TaNiSi (space group F-43m); optB88-vdW; density of states within about 0.2 eV of the Fermi level 0.749 states/eV per atom; mean Fermi velocity 3.710 10⁵ m/s; shear modulus (Hill average) 67.54 GPa; Young's modulus (Hill average) 180.7 GPa; elastic constant C11 270.2 GPa; elastic constant C12 143.1 GPa
Sr2LuIn (space group Fm-3m); PBEsol; density of states within about 0.2 eV of the Fermi level 0.551 states/eV per atom; mean Fermi velocity 3.841 10⁵ m/s